Calculated properties

r²SCAN+DMFT at 600 K with no U on the anions and a fixed double counting gives SrCoN (Cmcm) (double counting: fixed, bands: r2scan, kelvin: 600, wavelength: 5000) a band gap in the paramagnetic state (DMFT optics) of 0.0 eV, a R(5000 nm) from DMFT of 61 %, an absorption coefficient at a wavelength of 5000 nm from dynamical mean-field theory of 15.6 per μm, a DMFT optical spectral weight below 0.5 eV relative to band theory of 69 %, a DMFT solar absorptance of a flat surface of 66 % and a light transmittance τv (metal film, thickness 10 nm, DMFT) of 63 %.